Sn13C (I-4m2) was studied in r2SCAN, where its DOS within ~0.4 eV of EF equals 0.182 states/eV per atom.